Calculated properties

Task: estimate the r2SCAN+D4 result for Sb24BAs7S48 in Cm.
Answer: magnetic moment per atom 0.00 Bohr magnetons per atom

Task: estimate the DFT (r2SCAN) result for triclinic Lu8NiGe3O20 in P1, no. 1.
Answer: magnetic moment per atom 0.00 Bohr magnetons per atom

Q: What does DFT (r2SCAN) give for CaCdO2 in Pnma?
A: The magnetic moment per atom is 0.00 Bohr magnetons per atom.

Task: estimate the DFT (r2SCAN) result for tetragonal TaSi in P4/nmm, no. 129.
Answer: magnetic moment per atom 0.00 Bohr magnetons per atom

Q: What does DFT (r2SCAN) give for rock-salt LiBr in Fm-3m, no. 225?
A: The magnetic moment per atom is 0.00 Bohr magnetons per atom.

Task: estimate the DFT (r2SCAN) result for Mg2Rh3Ga in Cmmm.
Answer: magnetic moment per atom 0.00 Bohr magnetons per atom

Q: What does r2SCAN+rVV10 give for Sr3InO in Pm-3m?
A: The magnetic moment per atom is 0.00 Bohr magnetons per atom.

Q: What does r2SCAN+rVV10 give for triclinic Zn3Bi4Sb2 in P-1, no. 2?
A: The magnetic moment per atom is 0.00 Bohr magnetons per atom.

Q: What does HSE06+D3 give for orthorhombic KTaB2O6 in Pmn2_1, no. 31?
A: The magnetic moment per atom is 0.00 Bohr magnetons per atom.

Task: estimate the r2SCAN+rVV10 result for hexagonal Nd5Bi3 in P6_3/mcm, no. 193 (remark: 4f moments left out).
Answer: magnetic moment per atom 0.00 Bohr magnetons per atom

Q: What does r2SCANh give for monoclinic Cu16Cd8Si7CSe24S8 in Cm, no. 8?
A: The magnetic moment per atom is 0.00 Bohr magnetons per atom.

Q: What does DFT (r2SCAN) give for Sc4Rh3Cu in Im-3m?
A: The magnetic moment per atom is 0.00 Bohr magnetons per atom.

Task: estimate the DFT (r2SCAN) result for monoclinic Ag2Zn3 in C2/m, no. 12.
Answer: magnetic moment per atom 0.00 Bohr magnetons per atom

Task: estimate the PBE0 result for Sr3CaMg8(PO4)8 in P-3.
Answer: magnetic moment per atom 0.00 Bohr magnetons per atom

Task: estimate the DFT (PBEsol) result for monoclinic MgHf5N6 in C2/m, no. 12.
Answer: magnetic moment per atom 0.00 Bohr magnetons per atom

Task: estimate the DFT (r2SCAN) result for orthorhombic perovskite BiInO3 in Pna2_1, no. 33.
Answer: magnetic moment per atom 0.00 Bohr magnetons per atom

Task: estimate the hybrid DFT (HSE06) result for monoclinic Be8Si8Sb15N in C2, no. 5.
Answer: magnetic moment per atom 0.00 Bohr magnetons per atom

Task: estimate the DFT (r2SCAN) result for Ca2P2Se6 in P21/c.
Answer: magnetic moment per atom 0.00 Bohr magnetons per atom

Task: estimate the DFT (r2SCAN) result for orthorhombic Pd5Zn2Al in Pbam, no. 55.
Answer: magnetic moment per atom 0.00 Bohr magnetons per atom

Task: estimate the DFT (r2SCAN) result for Ti3GaC in Cmcm.
Answer: magnetic moment per atom 0.00 Bohr magnetons per atom

Task: estimate the DFT (r2SCAN) result for CuAg5 in P4/mmm.
Answer: magnetic moment per atom 0.00 Bohr magnetons per atom

Q: What does DFT (r2SCAN) give for tetragonal KLi3SiO4 in I4/m, no. 87?
A: The magnetic moment per atom is 0.00 Bohr magnetons per atom.

Task: estimate the DFT (r2SCAN) result for GdMg2Ru in Cmcm.
Answer: magnetic moment per atom 1.83 Bohr magnetons per atom

Q: What does DFT (r2SCAN) give for trigonal Ti6Ga2C in P-3m1, no. 164?
A: The magnetic moment per atom is 0.00 Bohr magnetons per atom.

Task: estimate the vdW-DF3-opt2 result for monoclinic Y2I3 in C2/m, no. 12.
Answer: magnetic moment per atom 0.00 Bohr magnetons per atom

Task: estimate the DFT (r2SCAN) result for triclinic Bi25GaO39 in P1, no. 1.
Answer: magnetic moment per atom 0.00 Bohr magnetons per atom

Task: estimate the r2SCAN+rVV10 result for Lu3As2Se in P-3m1.
Answer: magnetic moment per atom 0.00 Bohr magnetons per atom

Task: estimate the DFT (r2SCAN) result for monoclinic Ag2GeS3 in P2_1/c, no. 14.
Answer: magnetic moment per atom 0.00 Bohr magnetons per atom

Task: estimate the hybrid DFT (HSE06) result for inverse spinel MgIn2O4 in Imma, no. 74.
Answer: magnetic moment per atom 0.00 Bohr magnetons per atom

Task: estimate the DFT (r2SCAN) result for Ti2B in R-3m.
Answer: magnetic moment per atom 0.00 Bohr magnetons per atom

Task: estimate the r2SCAN+rVV10 result for In32CP31 in P-43m.
Answer: magnetic moment per atom 0.00 Bohr magnetons per atom

Q: What does DFT (r2SCAN) give for orthorhombic Cs5GeAs3 in Pnma, no. 62?
A: The magnetic moment per atom is 0.00 Bohr magnetons per atom.